{"formula": "bare wurtzite ZnO(10-10)", "case": "surface Zn atom (bonded to H and 2 O; 0.3 Å above the adsorbate-free surface's top heavy atom) beside reacted SiH4 (split into SiH3 (on O) and H (on Zn)), coverage 0.75 per nm²", "xc": "HSE06 ΔSCF on r2SCAN+rVV10 geometries", "remark": "its lab check passed, but had no case like this; its calibration, in a metal, may not carry over; other products may be lower", "core-level Zn 2p3/2 binding energy (from the vacuum level of the adsorbate-free surface, calibrated to one measured line) [eV]": 1026.65}